With RPBE//rev-vdW-DF2, we obtain for the reaction HCOOH* → CHOH* + O* on Rh(111) precovered with 1.9 (EtCp) per nm² (1.57 nm² cell) (remark: the clean surface's cell may differ in width) a change in transition-state energy from the clean surface, with both energies relative to the gas of -0.20 eV.
Calculations on the reaction Me-amd* → CH3NC(CH3)NCH2* + H* on Ru(10-15) precovered with 17.7 Si per nm² (1.35 nm² cell, Me-amd: N,N'-dimethylacetamidinate) with r2SCAN+rVV10//rev-vdW-DF2 (remark: the same calculation in rev-vdW-DF2 missed its lab check on clean surfaces' barriers; the surface itself rearranges; the layer is metastable; a lower path, on which other bonds change too, may exist) yield a change in transition-state energy from the clean surface, with both energies relative to the gas of 1.22 eV.
With optB88-vdW//rev-vdW-DF2, we obtain for the elementary step N$_2$H$_4$* → NH$_2$NH* + H* on CO-covered Mo(321) with 9.0 preadsorbed CO per nm² (supercell area of 1.11 nm²) (remark: the same calculation in rev-vdW-DF2 missed its lab check on clean surfaces' barriers; the layer has a lower arrangement that the search missed; counts from the reactant's rearranged layer; the search may have missed a lower arrangement of the layer) a change in transition-state energy from the clean surface, with both energies relative to the gas of 0.13 eV.